DFT results

Task: estimate the PBEsol result for BaSr₃Sn₄O₁₂ (Pmm2, No. 25).
Answer: Ba–neighbour distance averaged over the 5 closest atoms 2.705 Å